formula  space group  case  functional  remark  formation energy [eV per atom]  lab value
tetragonal Nb5CrRu10C4  P4/m, No. 83  -  DFT-PBE  -  -0.02  -
hexagonal ordered PdSe0.5Te0.5  P-6m2, No. 187  -  DFT-PBE  -  -0.30  -
trigonal PbZnSSe  P3m1, No. 156  -  DFT-PBE  -  -0.51  -
Cd8Se3Te5  Pm  Pm order with 50% unlike pairs  DFT (LDA)  -  -0.41  -
monoclinic Ge2BiSb3Se8  Pm, No. 6  -  r2SCAN+rVV10  -  -0.08  -
gamma-In2Se3  -  -  DFT-r2SCAN  doubtful: it includes the strain energy of another functional's geometry  -0.69  In2Se3 (hexagonal): formation enthalpy -343 kJ/mol
hexagonal RuWCN  P-6m2, No. 187  -  DFT-PBEsol  -  0.24  -
AuSn8Sb  C222  -  rSCAN  doubtful: it includes the strain energy of another functional's geometry  0.12  -